Calculated properties

1. GaGePt$_6$ (I$\bar{4}$2m): r2SCAN heat of formation -0.40 eV atom⁻¹
2. BiSb3S6 (Cm): SCAN+rVV10 electron effective mass 0.25 mₑ